Sr₄ZnTl (P4/mmm)
functional: MACE-MPA-0 (machine-learned potential)
formation energy from the elements: -0.2 eV per atom

HgCd3S2Te2 (P3m1)
functional: HSE06 hybrid DFT
formation energy from the elements: -0.5 eV per atom